Computed values

CsNaCd₂Sb₂(112̄0) in P3̄m1, 12.1 Å thin film
functional: DFT (r2SCAN)
conduction band minimum below the vacuum level: 2.93 eV

LaScPd₂Ga₂(101̄0) in P3̄m1, 11.5 Å thin film
functional: hybrid DFT (HSE06)
calculated bandgap energy: 0.00 eV

Nb₃ReSe₈, neutral missing selenium atom (v_{Se}) (site 2 of 4) in a sheet, 36 atoms/cell
functional: DFT-PBEsol
electronic DOS in a window of about ±0.4 eV centered on the Fermi energy: 0.460 states/eV per atom
total spin moment ms of the cell: 0.000 Bohr magnetons
largest atomic spin magnetic moment: 0.000 Bohr magnetons

BaY₃Ru, (001) slab, ca. 13 Å thick, in the ordered crystal's own setting, outermost Ba sites occupied by Sr
functional: DFT-PBEsol
magnetic moment: 0.08 μB/atom

V₂CrCo(110) in P4/mmm, 8.1 Å thin film
functional: DFT (r2SCAN)
remark: doubtful
magnetic moment: 0.35 μB/atom

Cd3SSe2 in Cc, (010) surface, 19.1 Å film
functional: hybrid DFT (HSE06)
VBM depth below vacuum: 6.30 eV

Ba2NbO4 in I4/mmm
functional: DFT (r2SCAN)
volume: 16.1 Å3/atom

YNi₂Ga in P6₃/mmc, neutral interstitial carbon (Cᵢ), 32-atom simulation cell, with respect to the elemental phases
functional: OFR2
remark: doubtful: it includes the strain energy of another functional's geometry
energy of formation: 0.40 eV

Nb11AsTe4 in Cm
functional: r2SCAN+SOC
electronic DOS in a window of about ±0.4 eV centered on the Fermi energy: 0.555 states/eV per atom

MgTl₂SiSe₄ in I4̄2m
functional: DFT-PBEsol
formation energy: -0.64 eV/atom

RhAuCuZn in F4̄3m
functional: PET-OMAD-S (machine-learned potential)
formation energy: -0.19 eV/atom

Hf₂Ti₄In₃ in C2/m
functional: vdW-DF-cx
remark: doubtful: it includes the strain energy of another functional's geometry
formation energy: -0.13 eV/atom